CNTa4 (space group C2/m) by r²SCAN -> density ρ 15.30 g/cc, energy relative to competing phases 46 meV/atom, cohesive energy 8.15 eV per atom, DOS at the Fermi level 0.38 per eV per atom
YScSe2 (space group R-3m) by r2SCAN+rVV10 -> ΔEf -1.93 eV per atom
Ga14O33Sr12(121) surface (space group I-4) by r²SCAN -> surface energy per unit area 0.95 J/m2
tetragonal InTe2Tl by r2SCAN+rVV10 -> density ρ 7.23 g/cc, energy relative to competing phases -78 meV/atom, cohesive energy 2.96 eV per atom